## SnSe, doped with 10^19.95 cm⁻³ Na, grown at 700 °C with anion share 1
Our DFT code (r2SCAN) results
remark: in holes, at the solubility limit
log10 of the maximum achievable doping in cm⁻³: 20.68

## GaSe, doped with 10^17.6 cm⁻³ N, grown at 900 °C with anion share 1
VASP (PBEsol with hybrid band edges) results
remark: in holes, at the solubility limit; an upper limit
log10 of the maximum achievable doping in cm⁻³: 0.0000

## Ga-doped GeSi (50% Si, [Ga] = 10^19.8 cm⁻³) grown at 820 °C
Our DFT code (r2SCAN) results
remark: in holes, at the solubility limit
log10 of the maximum achievable doping in cm⁻³: 20.62

## GaAs with 40% GaP, doped with 10^18.25 cm⁻³ Be, grown at 900 °C with anion share 0.4
HSE (33% exact exchange) defect energies in mass action results
remark: in holes, at the solubility limit
log10 of the maximum achievable doping in cm⁻³: 19.63

## 4H-SiC sample with 10^18 aluminum impurity atoms per cubic centimeter, grown at an anion share of 0.8 and a temperature of 1600 °C
VASP (PBEsol with hybrid band edges) results
remark: in holes, at the solubility limit
log10 of the maximum achievable doping in cm⁻³: 16.93

## GaSb, doped with 10^20.25 cm⁻³ Zn, grown at 700 °C with anion share 1
HSE (33% exact exchange) defect energies in mass action results
remark: in holes, at the solubility limit
log10 of the maximum achievable doping in cm⁻³: 20.47

## 600 °C-grown Ge with 10^20.45/cm³ Ga doping
HSE (25% exact exchange in Si, 33% in Ge) defect energies in mass action results
remark: in holes, at the solubility limit
log10 of the maximum achievable doping in cm⁻³: 20.46

## 1200 °C-grown Si with 10^17/cm³ Ga doping
VASP (PBEsol with hybrid band edges) results
remark: in holes, at the solubility limit
log10 of the maximum achievable doping in cm⁻³: 20.04

## GaAs grown at 650 °C (anion share 0.5) with Zn at a doping level of 10^18 cm⁻³
Our DFT code (r2SCAN) results
remark: in holes, at the solubility limit
log10 of the maximum achievable doping in cm⁻³: 20.41

## WS2 grown at 1100 °C (anion share 0.76) with Nb at a doping level of 10^20.3 cm⁻³
HSE06 defect energies with mass action results
remark: in holes, at the solubility limit
log10 of the maximum achievable doping in cm⁻³: 20.63

## CuScO2, doped with 10^18 cm⁻³ Mg, grown at 510 °C with anion share 0.45 and copper share 1
HSE06 defect energies in mass-action equilibrium results
remark: in holes, at the solubility limit
log10 of the maximum achievable doping in cm⁻³: 17.44

## InSe grown at 650 °C (anion share 1) with Zn at a doping level of 10^17.45 cm⁻³
Our DFT code (r2SCAN) results
remark: in holes, at the solubility limit
log10 of the maximum achievable doping in cm⁻³: 17.19

## GaP incorporating 38% GaAs and 10^19.3 beryllium atoms per cm³, grown at 720 °C with anion share 1 under a hydrogen pressure of 10^−1 bar and subsequently heat-treated at 550 °C
Our DFT code (r2SCAN) results
remark: in holes, at the solubility limit
log10 of the maximum achievable doping in cm⁻³: 19.01

## MoSe2 grown at 1100 °C (anion share 0.8) with Nb at a doping level of 10^20.6 cm⁻³
Our DFT code (r2SCAN) results
remark: in holes, at the solubility limit
log10 of the maximum achievable doping in cm⁻³: 21.01

## GaAs grown at 400 °C (anion share 0.6) with Be at a doping level of 10^18.8 cm⁻³
VASP (PBEsol with hybrid band edges) results
remark: in holes, at the solubility limit
log10 of the maximum achievable doping in cm⁻³: 19.12

## Cu2O grown at 950 °C (anion share 0.5) with N at a doping level of 10^15 cm⁻³
Our DFT code (r2SCAN) results
remark: in holes, at the solubility limit
log10 of the maximum achievable doping in cm⁻³: 20.35